First-principles data

BN (F-43m), C on N's site next to a vacancy of N, charge -1, spin 1/2, about Cs symmetry, nucleus: B with 3 N at 1.53 to 1.60 Å, with the most spin | HSE06 (remark: the sign means little, as η is near 1) | quadrupole coupling eQVzz/h of ¹¹B: 0.39 MHz | field-gradient asymmetry η: 0.98
sinoite (disilicon dinitride oxide), Al_Si-B_Si, charge 0, spin 1, about C1 symmetry, nucleus: B with 1 O at 1.44 Å and 3 N at 1.54 to 1.66 Å, part of the defect, 1.58 Å from the atom with the most spin | r2SCAN on HSE06 geometries | quadrupole coupling eQVzz/h of ¹¹B: 0.82 MHz | net spin on the atom (in its Voronoi cell): -0.026 electrons
4H-silicon carbide, B_Si-Ga_Si, 4H polytype, charge -1, spin 1/2, on the hexagonal site of Si and the hexagonal site of Si, about C1 symmetry, nucleus: B with 4 C at 1.67 to 1.82 Å, part of the defect, 1.67 Å from the atom with the most spin | r2SCAN on HSE06 geometries | quadrupole coupling eQVzz/h of ¹¹B: 0.74 MHz | net spin on the atom (in its Voronoi cell): 0.000 electrons
magnesium oxide (MgO), B_Mg-N_O, charge +1, spin 1/2, about Cs symmetry, nucleus: B with 2 O at 1.41 Å, 1 N at 1.44 Å and 3 Mg at 2.43 to 2.47 Å, part of the defect, 1.44 Å from the atom with the most spin | HSE06 (remark: this charge is never the stable one) | quadrupole coupling eQVzz/h of ¹¹B: 3.45 MHz | field-gradient asymmetry η: 0.28 | net spin on the atom (in its Voronoi cell): -0.009 electrons | net s spin on the atom (in its PAW sphere): -0.006 electrons | net p spin on the atom (in its PAW sphere): -0.017 electrons